Task: estimate the rVV10 result for TiMo₃Se₈ in P6̄m2, no. 187.
Answer: lowest zone-center optical phonon frequency (negative if imaginary) 15.24 cm⁻¹

Task: estimate the DFT (PBE) result for Pb2SeTe in P-4m2.
Answer: lowest zone-center optical phonon frequency (negative if imaginary) 15.45 cm⁻¹